[DFT-PBE] OsRuP4 (P21/c): me* = 0.78 m₀
[DFT-PBEsol] ordered In0.4Ga0.4Al0.2P (Cm): me* = 0.11 m₀
[DFT-r2SCAN] SrMgC2O6 (Pmc21): me* = 2.03 m₀
[DFT-PBE] Na4Br3F (Pm-3m): me* = 0.37 m₀
[DFT-PBEsol] LiInS2 (R3m): me* = 0.38 m₀
[DFT-r2SCAN] ordered InP0.6Sb0.4 (I-4m2) (remark: doubtful: the gap is so narrow that the bands may be inverted): me* = 0.03 m₀
[DFT-PBE] ordered In0.75Ga0.25Se0.625S0.375, atomically thin sheet: me* = 0.20 m₀
[DFT (LDA)] Ag5PS4 (Cmc21): me* = 0.24 m₀
[WC] ordered GeS0.5Se0.5 (P21/m), atomically thin sheet, 2 layers: me* = 0.23 m₀
[GLLB-SC] MoSeTe, atomically thin sheet: me* = 0.59 m₀
[DFT (LDA)] Sc3BiO4Se2 (Amm2): me* = 0.77 m₀
[SCAN] ZrGeSi4N8 (F-43m): me* = 0.29 m₀
[rSCAN] Ba2SrHf2TiO9 (Cmmm) (remark: doubtful: the result may have an error that comes from the set-up or the analysis): me* = 1.11 m₀
[DFT-PBEsol] Na2TeO3 (P321): me* = 1.09 m₀
[SCAN] AlInGa2S6 (R3): me* = 0.17 m₀
[rev-vdW-DF2] Cu3TaSe3S (R3m): me* = 1.10 m₀
[DFT-r2SCAN] Zn3CdO4 (P-43m): me* = 0.12 m₀
[DFT-PBE] YTaO4 (P21/c): me* = 0.66 m₀
[PBE+U+D3(BJ)] Cu3In2AlO6 (C2/m): me* = 0.43 m₀
[DFT-PBEsol] LaYTa2O8 (Cm): me* = 1.30 m₀
[PBE+D3(BJ)] AuGaGeTe2Se2 (C2): me* = 0.06 m₀
[DFT (LDA)] K2AgBi (Cmcm): me* = 0.21 m₀
[DFT (LDA)] MgSiO3 (C2/m): me* = 0.39 m₀
[PBE+D3(BJ)] SnO (Pmn21), atomically thin sheet, 2 layers: me* = 0.51 m₀